Computed values

DFT (r2SCAN) predicts that tin diffusing interstitially in SiC (3C, q = +2) (remark: The final single points moved r2SCAN's barrier by +0.29 eV, so it depends on the k-points, or on which electronic state a run finds; In r2SCAN another form that isn't compact lies up to 0.3 eV below the one that the barrier counts from; At the lowest form or the saddle a carrier is only weakly bound, and spreads over much of the supercell; At the highest saddle the closed shell isn't the lowest electronic state; this method missed its lab check) has a migration energy barrier for 3D percolation of 3.94 eV. hybrid DFT (HSE06) gives the (11-20) facet of Mg3In2Se6 (R3) (outermost layer In2Se3, subsurface Mg2Se2, from the bulk band edges) an electron affinity of 4.4 eV.